Computed values

formula	symmetry	system	theory	remark	substitution energy [eV]
D022 niobium trialuminide	-	Pb_{Nb} defect, substitution level 1/9	r2SCAN	-	5.54
In2Ga2PSb3	Amm2, no. 38	Si_{Ga} defect (next to 4 Sb), substitution level 1/8	HSE06	-	1.13
Sc2ZrAl6	P6/mmm	Ta substituting for Zr, 1 in 6	optPBE-vdW	-	1.36
Si5C	P2/m, no. 10	B_{C} defect, substitution level 1/4	MACE-MPA-0 (machine-learned potential)	-	-1.18
Cr3Ta2NbC6	P3m1	Cl substituting for C (site 5 of 6), 1 in 24	PET-OMat-S (machine-learned potential)	-	1.38
Ge	P-3m1	Cr substituting for Ge, 1 in 36	r2SCAN+rVV10	doubtful	1.79
NaBGeO4	I-4, no. 82	Pb_{Na} defect, substitution level 1/8	OFR2	doubtful: it includes the strain energy of another functional's geometry	4.64
BaO8Cl2	Fddd, no. 70	N_{O} defect (2-fold site), substitution level 1/32	HSE06	-	4.71